First-principles data

formula; system; theory; remark; result
H-covered Si(001)-2×1, strained by −3.0% in its plane; "reaction Ge2H6(g) + H* → GeH3* + GeH4(g) (exchange with a surface group; the two bonds swap partners) at a surface Si atom, 2.22 nm² cell"; r2SCAN+rVV10; not checked against measurements; "adsorption energy of the reactant before it reacts (negative values mean binding) -0.30 eV; reaction energy after desorption of the gaseous product, relative to the separated reactants -0.14 eV; E_rxn with the gaseous product still adsorbed, relative to the separated reactants -0.32 eV; ΔE_des of the gaseous product 0.18 eV"
α-cristobalite SiO2(101) with 4.9 single silanols per nm²; "etch step (*O)3GeF + H2O(g) → (*O)2GeF(OH) + *OH (H2O breaking the Ge-O back bond; Ge in place of the reacting Si atom), 1.63 nm² cell"; HSE06-D3(BJ)//r2SCAN+rVV10; not checked against measurements; "ΔE_ads prior to reaction (< 0 when bound) -0.67 eV; ΔE (separated reactants → product) 0.01 eV; reaction energy ΔE at the best site identified (product minus isolated reactants) -0.16 eV"